First-principles data

Si(111) covered by 1 ML F (one per top Si atom), etch step (*Si)3SiF + HF(g) → (*Si)2SiF2 + *SiH (HF breaking the Si-Si back bond), 1.15 nm^2 surface supercell
functional: transition-state theory on rev-vdW-DF2//r2SCAN+rVV10
remark: r2SCAN+rVV10 missed its lab check on barriers
log10 of the rate of crossing the barrier in s⁻¹ (from the gas at 1 Torr, per free site, 25 °C): -20.7
log10 of the rate of crossing the barrier in s⁻¹ (from the gas at 1 Torr, per free site, 250 °C): -10.5
log10 of the rate of crossing the barrier in s⁻¹ (from the gas at 1 Torr, per free site, 600 °C): -5.0

bare Ru(0001), reaction NH3 → NH2* + H* (dissociative adsorption), 1.01 nm² cell
functional: transition-state theory on rev-vdW-DF2//r2SCAN+rVV10
remark: r2SCAN+rVV10 missed its lab check on barriers
log10 of the rate of crossing the barrier in s⁻¹ (from the gas at 1 Torr, per free site, 300 °C): 2.7
log10 of the rate of crossing the barrier in s⁻¹ (from the gas at 1 Torr, per free site, 400 °C): 2.7
log10 of the rate constant of crossing the barrier in s⁻¹ (from the adsorbed state, 100 °C): -1.7
log10 of the rate constant of crossing the barrier in s⁻¹ (from the adsorbed state, 200 °C): 1.2
log10 of the rate constant of crossing the barrier in s⁻¹ (from the adsorbed state, 300 °C): 3.1
log10 of the rate constant of crossing the barrier in s⁻¹ (from the adsorbed state, 400 °C): 4.5

α-cristobalite SiO2(101) with 4.9 single silanols per nm², reaction O-Hf(C5H5)(NMe2)2* + H2 → O-HfH(C5H5)(NMe2)* + HNMe2 (co-reactant's ligand exchange; following O-H* + HfCp(NMe2)3 → O-Hf(C5H5)(NMe2)2* + HNMe2; the grafted Hf is bonded to one O of the surface), 1.63 nm² cell
functional: transition-state theory on HSE06-D3(BJ)//r2SCAN+rVV10
remark: r2SCAN+rVV10 missed its lab check on barriers; a lower path may exist
log10 of the rate of crossing the barrier in s⁻¹ (from the gas at 1 Torr, per free site, 100 °C): -9.9
log10 of the rate of crossing the barrier in s⁻¹ (from the gas at 1 Torr, per free site, 200 °C): -7.0
log10 of the rate of crossing the barrier in s⁻¹ (from the gas at 1 Torr, per free site, 300 °C): -5.1
log10 of the rate of crossing the barrier in s⁻¹ (from the gas at 1 Torr, per free site, 400 °C): -3.7

Ge(111) with a monolayer of H (one on each outermost Ge atom), etch step (*Ge)3GeH + HF(g) → (*Ge)2GeHF + *GeH (HF breaking the Ge-Ge back bond), supercell cross-section 1.25 nm²
functional: transition-state theory on r2SCAN+rVV10
remark: this method missed its lab check on barriers
log10 of the rate of crossing the barrier in s⁻¹ (from the gas at 1 Torr, per free site, 25 °C): -25.3
log10 of the rate of crossing the barrier in s⁻¹ (from the gas at 1 Torr, per free site, 250 °C): -13.1
log10 of the rate of crossing the barrier in s⁻¹ (from the gas at 1 Torr, per free site, 600 °C): -6.5
log10 of the rate constant of crossing the barrier in s⁻¹ (from the adsorbed state, 25 °C): -18.9

clean 2×1 surface of pseudomorphic Ge<sub>0.875</sub>Sn<sub>0.125</sub>(001) with the Ge in-plane lattice parameter (in-plane strain −1.9%), reaction GeH4(g) → GeH3* + H* (dissociative adsorption) at the two atoms of one dimer (bare Ge and bare Ge), periodic surface cell, 2.56 nm²
functional: transition-state theory on HSE06-D3(BJ)//r2SCAN+rVV10
remark: r2SCAN+rVV10 missed its lab check on barriers; one random arrangement of the alloy
log10 of the rate of crossing the barrier in s⁻¹ (from the gas at 1 Torr, per free site, 300 °C): 0.8
log10 of the rate of crossing the barrier in s⁻¹ (from the gas at 1 Torr, per free site, 400 °C): 1.1
log10 of the rate of crossing the barrier in s⁻¹ (from the gas at 1 Torr, per free site, 500 °C): 1.4
log10 of the rate constant of crossing the barrier in s⁻¹ (from the adsorbed state, 300 °C): 6.4
log10 of the rate constant of crossing the barrier in s⁻¹ (from the adsorbed state, 400 °C): 7.3
log10 of the rate constant of crossing the barrier in s⁻¹ (from the adsorbed state, 500 °C): 7.9

bare platinum (111) facet, etch step SF6(g) → 3 F (each on 1 Pt) + SF3 (near the surface, with no covalent bond to it), where the SF3 is held as a cation (SF6 breaking its S-F bond), 1.07 nm^2 surface supercell
functional: transition-state theory on RPBE//r2SCAN+rVV10
remark: not checked against measurements; a structure isn't fully relaxed; its electronic state is in doubt
log10 of the rate of crossing the barrier in s⁻¹ (from the gas at 1 Torr, per free site, 25 °C): -17.9
log10 of the rate of crossing the barrier in s⁻¹ (from the gas at 1 Torr, per free site, 250 °C): -8.1
log10 of the rate of crossing the barrier in s⁻¹ (from the gas at 1 Torr, per free site, 600 °C): -2.6

otherwise H-terminated 4H-SiC(000-1) with bilayer steps, reaction C2H2(g) → C2H2* (addition to dangling bonds; one C atom bonds to each site) at an atom of a step's edge and a top atom bonded to it (bare Si and bare C), periodic surface cell, 2.62 nm²
functional: transition-state theory on r2SCAN+rVV10
remark: this method missed its lab check on barriers
log10 of the rate of crossing the barrier in s⁻¹ (from the gas at 1 Torr, per free site, 1100 °C): 3.4
log10 of the rate of crossing the barrier in s⁻¹ (from the gas at 1 Torr, per free site, 1350 °C): 3.4
log10 of the rate of crossing the barrier in s⁻¹ (from the gas at 1 Torr, per free site, 1600 °C): 3.4

bare monoclinic WO3(001), etch step CH3F(g) → CH3 (on 1 O) + F (on 1 W) (CH3F breaking its C-F bond), 1.08 nm² cell
functional: transition-state theory on HSE06-D3(BJ)//r2SCAN+rVV10
remark: not checked against measurements
log10 of the rate of crossing the barrier in s⁻¹ (from the gas at 1 Torr, per free site, 25 °C): -25.9
log10 of the rate of crossing the barrier in s⁻¹ (from the gas at 1 Torr, per free site, 250 °C): -14.4
log10 of the rate of crossing the barrier in s⁻¹ (from the gas at 1 Torr, per free site, 600 °C): -8.0
log10 of the rate constant of crossing the barrier in s⁻¹ (from the adsorbed state, 25 °C): -24.8
log10 of the rate constant of crossing the barrier in s⁻¹ (from the adsorbed state, 250 °C): -9.2
log10 of the rate constant of crossing the barrier in s⁻¹ (from the adsorbed state, 600 °C): -0.8

Si<sub>0.5</sub>Ge<sub>0.5</sub>(100) (2×1) reconstruction with one Cl on each atom of the dimers, etch step Cl2(g) → Cl (held as an anion, near the surface but with no covalent bond to it) + Cl (on the site's own Si and its neighbour Ge), with the surface's Si-Ge (the named bond) parted (the first reaction of Cl2 near the Si-Ge dimer bond of (*Ge)(*GeCl)(*Si)SiCl), 1.22 nm^2 surface supercell
functional: transition-state theory on rev-vdW-DF2//r2SCAN+rVV10
remark: r2SCAN+rVV10 missed its lab check on barriers; another bond may react more easily; one random arrangement of the alloy
log10 of the rate of crossing the barrier in s⁻¹ (from the gas at 1 Torr, per free site, 25 °C): -2.5
log10 of the rate of crossing the barrier in s⁻¹ (from the gas at 1 Torr, per free site, 250 °C): -0.4
log10 of the rate of crossing the barrier in s⁻¹ (from the gas at 1 Torr, per free site, 600 °C): 0.9
log10 of the rate constant of crossing the barrier in s⁻¹ (from the adsorbed state, 25 °C): 4.5
log10 of the rate constant of crossing the barrier in s⁻¹ (from the adsorbed state, 250 °C): 7.7

(0001) surface of β-Si<sub>3</sub>N<sub>4</sub> with 6.0 NH<sub>2</sub> nm⁻² and 6.0 NH nm⁻², etch step (*N)2(*NH)Si(NH2) + HI(g) → (*N)2(*NH)SiI + NH3(g) (HI replacing NH2), 1.50 nm^2 surface supercell
functional: transition-state theory on r2SCAN+rVV10
remark: this method missed its lab check on barriers; a higher saddle may lie on the way; the saddle covers only a later part of the step; the saddle may be that of another motion
log10 of the rate of crossing the barrier in s⁻¹ (from the gas at 1 Torr, per free site, 25 °C): -11.2
log10 of the rate of crossing the barrier in s⁻¹ (from the gas at 1 Torr, per free site, 250 °C): -5.0
log10 of the rate of crossing the barrier in s⁻¹ (from the gas at 1 Torr, per free site, 600 °C): -1.7
log10 of the rate constant of crossing the barrier in s⁻¹ (from the start of the path, 25 °C): -19.0
log10 of the rate constant of crossing the barrier in s⁻¹ (from the start of the path, 250 °C): -4.9
log10 of the rate constant of crossing the barrier in s⁻¹ (from the start of the path, 600 °C): 2.7

clean (2×1)-reconstructed Si<sub>0.25</sub>Ge<sub>0.75</sub>(001), reaction AsH3(g) → AsH2* + H* (dissociative adsorption) at the two atoms of one dimer (bare Si and bare Si), periodic surface cell, 2.51 nm²
functional: transition-state theory on RPBE//r2SCAN+rVV10
remark: r2SCAN+rVV10 missed its lab check on barriers; one random arrangement of the alloy
log10 of the rate of crossing the barrier in s⁻¹ (from the gas at 1 Torr, per free site, 300 °C): 0.4
log10 of the rate of crossing the barrier in s⁻¹ (from the gas at 1 Torr, per free site, 400 °C): 0.7
log10 of the rate of crossing the barrier in s⁻¹ (from the gas at 1 Torr, per free site, 500 °C): 0.9
log10 of the rate constant of crossing the barrier in s⁻¹ (from the adsorbed state, 300 °C): 8.1
log10 of the rate constant of crossing the barrier in s⁻¹ (from the adsorbed state, 400 °C): 8.8
log10 of the rate constant of crossing the barrier in s⁻¹ (from the adsorbed state, 500 °C): 9.2

H-precovered Si<sub>0.75</sub>Ge<sub>0.25</sub>(001)-(2×1), reaction site excepted, under −1.0% epitaxial strain to match Si, reaction SiH2Cl2(g) → SiH2Cl* + Cl* (dissociative adsorption; SiH2Cl goes to the Ge atom and Cl to the Si atom) at the two atoms of one dimer (bare Si and bare Ge), periodic surface cell, 2.36 nm²
functional: transition-state theory on rev-vdW-DF2//r2SCAN+rVV10
remark: r2SCAN+rVV10 missed its lab check on barriers; a barrierless path may exist; one random arrangement of the alloy
log10 of the rate of crossing the barrier in s⁻¹ (from the gas at 1 Torr, per free site, 400 °C): 1.8
log10 of the rate of crossing the barrier in s⁻¹ (from the gas at 1 Torr, per free site, 600 °C): 1.7
log10 of the rate of crossing the barrier in s⁻¹ (from the gas at 1 Torr, per free site, 800 °C): 1.7
log10 of the rate of crossing the barrier in s⁻¹ (from the gas at 1 Torr, per free site, 1000 °C): 1.7
log10 of the rate constant of crossing the barrier in s⁻¹ (from the adsorbed state, 400 °C): 10.2
log10 of the rate constant of crossing the barrier in s⁻¹ (from the adsorbed state, 600 °C): 10.6

H/GaN(0001), reaction In(CH3)3(g) + H* → In(CH3)2* + CH4(g) (exchange with a surface group; the molecule's C atom bonds to the surface group's H atom, and the rest of the molecule stays on the surface) at a surface Ga atom, H on 3 of every 4 surface atoms, 1.05 nm² slab cell
functional: transition-state theory on RPBE//r2SCAN+rVV10
remark: not checked against measurements; other bonds change too
log10 of the rate of crossing the barrier in s⁻¹ (from the gas at 1 Torr, per free site, 700 °C): -9.5
log10 of the rate of crossing the barrier in s⁻¹ (from the gas at 1 Torr, per free site, 900 °C): -7.8
log10 of the rate of crossing the barrier in s⁻¹ (from the gas at 1 Torr, per free site, 1100 °C): -6.6

fluorinated monoclinic HfO2(-111), with 18.3 F per nm², ligand transfer F* + Zn(CH3)2 → CH3* + ZnF(CH3), which hands CH3 to a top Hf atom (originally bonded to 5 F and 3 O), 1.31 nm² cell
functional: transition-state theory on RPBE//r2SCAN+rVV10
remark: r2SCAN+rVV10 missed its lab check on barriers; a lower path may exist; the products lie above the transition state; the starting site has a lower form; the surface is metastable, as it has a lower form
log10 of the rate of crossing the barrier in s⁻¹ (from the gas at 1 Torr, per free site, 150 °C): -16.9
log10 of the rate of crossing the barrier in s⁻¹ (from the gas at 1 Torr, per free site, 250 °C): -13.5
log10 of the rate of crossing the barrier in s⁻¹ (from the gas at 1 Torr, per free site, 350 °C): -11.1

β-ZrF<sub>4</sub> (100) surface, ligand transfer F* + TiCl4 → Cl* + TiFCl3, which hands Cl to a top Zr atom (originally bonded to 6 F), 1.54 nm^2 surface supercell
functional: transition-state theory on r2SCAN+rVV10
remark: this method missed its lab check on barriers; a higher saddle may lie on the way; a lower path may exist; the products lie above the transition state; the saddle may be that of another motion
log10 of the rate of crossing the barrier in s⁻¹ (from the gas at 1 Torr, per free site, 250 °C): 4.3
log10 of the rate of crossing the barrier in s⁻¹ (from the gas at 1 Torr, per free site, 350 °C): 3.6
log10 of the rate constant of crossing the barrier in s⁻¹ (from the adsorbed state, 150 °C): 7.7
log10 of the rate constant of crossing the barrier in s⁻¹ (from the adsorbed state, 250 °C): 8.7
log10 of the rate constant of crossing the barrier in s⁻¹ (from the adsorbed state, 350 °C): 9.4

YF3(010), ligand transfer F* + Al(CH3)3 → CH3* + AlF(CH3)2, which hands CH3 to a top Y atom (originally bonded to 8 F), 1.66 nm² cell
functional: transition-state theory on RPBE//r2SCAN+rVV10
remark: r2SCAN+rVV10 missed its lab check on barriers; a higher saddle may lie on the way; a lower path may exist; the products lie above the transition state; the saddle may be that of another motion
log10 of the rate of crossing the barrier in s⁻¹ (from the gas at 1 Torr, per free site, 150 °C): -12.0
log10 of the rate of crossing the barrier in s⁻¹ (from the gas at 1 Torr, per free site, 250 °C): -9.6
log10 of the rate of crossing the barrier in s⁻¹ (from the gas at 1 Torr, per free site, 350 °C): -8.0

amorphous AlOF, ligand transfer F* + SiCl4 → Cl* + SiFCl3, which hands Cl to a top Al atom (originally bonded to 4 F and 2 O), 1.39 nm² cell
functional: transition-state theory on r2SCAN+rVV10
remark: this method missed its lab check on barriers; a lower path may exist; one site of one small amorphous model; the starting site has a lower form
log10 of the rate of crossing the barrier in s⁻¹ (from the gas at 1 Torr, per free site, 150 °C): -8.1
log10 of the rate of crossing the barrier in s⁻¹ (from the gas at 1 Torr, per free site, 250 °C): -6.4
log10 of the rate of crossing the barrier in s⁻¹ (from the gas at 1 Torr, per free site, 350 °C): -5.3
log10 of the rate constant of crossing the barrier in s⁻¹ (from the adsorbed state, 150 °C): -2.7
log10 of the rate constant of crossing the barrier in s⁻¹ (from the adsorbed state, 250 °C): 0.0
log10 of the rate constant of crossing the barrier in s⁻¹ (from the adsorbed state, 350 °C): 1.8